First-principles data

Task: estimate the hybrid DFT (HSE06) result for the point defect Ta_Ti (next to 6 Ge) in Ti3SiGe2 (space group P63/mmc) (sublattice concentration 1/18).
Answer: N(E) within ~0.4 eV of E_F 0.272 states/eV per atom

Q: What does r²SCAN-L give for the point defect N_O (next to 2 Ir and 1 W) in IrWO5 (space group Amm2) (sublattice concentration 1/20)?
A: The N(E) within ~0.4 eV of E_F is 0.271 states/eV per atom.

Task: estimate the rVV10 result for V substituting for Ta in TaSnS4 (space group P21/m) (1 in 4).
Answer: N(E) within ~0.4 eV of E_F 0.286 states/eV per atom, spin polarization near E_F 6.53 %, total magnetic moment per cell 1.523 Bohr magnetons and largest on-site spin moment 1.479 Bohr magnetons

Q: What does r²SCAN+SOC give for the point defect Au_Zr (6-fold site) in Zr3AlC2 MAX phase (space group P63/mmc) (sublattice concentration 1/24)?
A: The N(E) within ~0.4 eV of E_F is 0.335 states/eV per atom.

Q: What does optB88-vdW give for the point defect Ti_Zr (13-fold site) in Zr6FeSb2 (space group P-62m) (8.33% Ti substitution)?
A: The N(E) within ~0.4 eV of E_F is 1.005 states/eV per atom.

Task: estimate the rVV10 result for the neutral point defect Vac_Hf (next to 3 S) in Hf3S3Se2Te (space group P3m1) (periodic cell with 36 atoms).
Answer: N(E) within ~0.4 eV of E_F 0.168 states/eV per atom

Q: What does DFT (r2SCAN) give for CaCdFe2Ge4O12 (space group C2) (remark: doubtful)?
A: The N(E) within ~0.4 eV of E_F is 0.120 states/eV per atom.

Task: estimate the hybrid DFT (HSE06) result for a neutral In vacancy (11-fold site) in LaMnIn5 (space group P4/mmm) (28-atom cell).
Answer: N(E) within ~0.4 eV of E_F 0.405 states/eV per atom, spin polarization near E_F -4.87 %, total magnetic moment per cell 15.53 Bohr magnetons and largest on-site spin moment 4.331 Bohr magnetons

Q: What does vdW-DF2 give for AuSn4Sb3 (space group Pmn21)?
A: The N(E) within ~0.4 eV of E_F is 0.231 states/eV per atom.

Q: What does DFT (PBEsol) give for K2VBr6 (space group Fm-3m)?
A: The N(E) within ~0.4 eV of E_F is 0.438 states/eV per atom, the spin polarization near E_F is 95.50 % and the largest on-site spin moment is 1.058 Bohr magnetons.

Q: What does hybrid DFT (HSE06) give for NbMo5 (space group C2/m)?
A: The N(E) within ~0.4 eV of E_F is 0.446 states/eV per atom.

Q: What does DFT (r2SCAN) give for the neutral point defect H_i in ordered LaPt2Ga0.5Al1.5 (space group P-4m2) (periodic cell with 40 atoms)?
A: The N(E) within ~0.4 eV of E_F is 0.623 states/eV per atom.

Task: estimate the hybrid DFT (HSE06) result for a neutral Sc-on-Bi antisite in Sc4BiSe3 (space group Pmmm) (32-atom cell).
Answer: N(E) within ~0.4 eV of E_F 0.480 states/eV per atom

Task: estimate the vdW-DF-cx result for the neutral point defect Al_W in W2Al5 (space group P4/mbm) (periodic cell with 42 atoms).
Answer: N(E) within ~0.4 eV of E_F 0.383 states/eV per atom

Q: What does OFR2 give for the neutral point defect Vac_Zn in RhCoZnAl (space group F-43m) (periodic cell with 32 atoms)?
A: The N(E) within ~0.4 eV of E_F is 0.776 states/eV per atom.

Q: What does AM05 give for TaCo6Al (space group P-6m2)?
A: The N(E) within ~0.4 eV of E_F is 1.302 states/eV per atom, the spin polarization near E_F is -48.33 % and the largest on-site spin moment is 1.041 Bohr magnetons.

Q: What does mBEEF give for the neutral point defect Vac_W (site 1 of 2) in hP16-tungsten triboride (space group P63/mmc) (periodic cell with 48 atoms)?
A: The N(E) within ~0.4 eV of E_F is 0.254 states/eV per atom.

Q: What does DFT (r2SCAN) give for the point defect Cu_Fe in Mn3FeB4 (space group Pm) (sublattice concentration 1/4)?
A: The N(E) within ~0.4 eV of E_F is 0.358 states/eV per atom, the spin polarization near E_F is -3.72 %, the total magnetic moment per cell is 30.89 Bohr magnetons and the largest on-site spin moment is 2.366 Bohr magnetons.

Q: What does hybrid DFT (HSE06) give for the point defect Pd_Pt in NaPt3O4 (space group Pm-3n) (sublattice concentration 1/12)?
A: The N(E) within ~0.4 eV of E_F is 0.123 states/eV per atom.

Task: estimate the DFT (r2SCAN) result for the point defect Ni_Ir in MnIrPt2 (space group P4/mmm) (sublattice concentration 1/8).
Answer: N(E) within ~0.4 eV of E_F 0.756 states/eV per atom, spin polarization near E_F 0.33 %, total magnetic moment per cell 0.430 Bohr magnetons and largest on-site spin moment 3.860 Bohr magnetons

Task: estimate the hybrid DFT (HSE06) result for the point defect Ag_Ni in SrNi2Zn3 (space group P6/mmm) (sublattice concentration 1/12).
Answer: N(E) within ~0.4 eV of E_F 0.392 states/eV per atom

Task: estimate the HSE12s result for the neutral point defect Vac_Ir in ScIrCoB2 (space group I-4m2) (periodic cell with 25 atoms) (remark: doubtful: the average over energy may be far from the value at the Fermi level itself, and can even change the other way).
Answer: N(E) within ~0.4 eV of E_F 0.327 states/eV per atom

Q: What does DFT (PBEsol) give for Ag3PtAlGa (space group Pm)?
A: The N(E) within ~0.4 eV of E_F is 0.275 states/eV per atom and the ΔE_mix vs. Pmc21 Ag4AlGa and Pmc21 Pt4AlGa is -45.48 meV atom⁻¹.

Q: What does HSEsol give for the neutral point defect Va_W in NbVW (space group Imma) (periodic cell with 36 atoms)?
A: The N(E) within ~0.4 eV of E_F is 0.451 states/eV per atom.

Q: What does DFT (r2SCAN) give for Al substituting for Pt (site 1 of 5) in NbPt12Zn3 (space group P4/mmm) (1 in 24)?
A: The N(E) within ~0.4 eV of E_F is 0.616 states/eV per atom.

Task: estimate the HSE12s result for the neutral point defect Vac_Ru (next to 2 Rh and 10 Ru) in Ru5Rh (space group R32) (periodic cell with 24 atoms).
Answer: N(E) within ~0.4 eV of E_F 0.786 states/eV per atom

Task: estimate the DFT (PBEsol) result for a neutral Nb-on-Ta antisite in Ta6Nb (space group R-3) (35-atom cell).
Answer: N(E) within ~0.4 eV of E_F 1.348 states/eV per atom

Task: estimate the DFT (PBEsol) result for the neutral point defect Vac_Sr in Sr2LuWO6 (space group C2/m) (periodic cell with 30 atoms).
Answer: N(E) within ~0.4 eV of E_F 0.243 states/eV per atom

Q: What does hybrid DFT (HSE06) give for the point defect Al_Ti in Ti2Ag (space group I4/mmm) (sublattice concentration 1/18)?
A: The N(E) within ~0.4 eV of E_F is 0.417 states/eV per atom.

Task: estimate the MS-B86bl result for the point defect P_Se (site 1 of 3) in Cu3SbSe4 (space group Pmn21) (sublattice concentration 1/16).
Answer: N(E) within ~0.4 eV of E_F 0.341 states/eV per atom

Q: What does hybrid DFT (HSE06) give for the point defect Ge_Sb in PtSbSe (space group P3m1) (sublattice concentration 1/9)?
A: The N(E) within ~0.4 eV of E_F is 0.331 states/eV per atom.

Task: estimate the DFT (r2SCAN) result for Mn3NiP4 (space group Pm).
Answer: N(E) within ~0.4 eV of E_F 0.397 states/eV per atom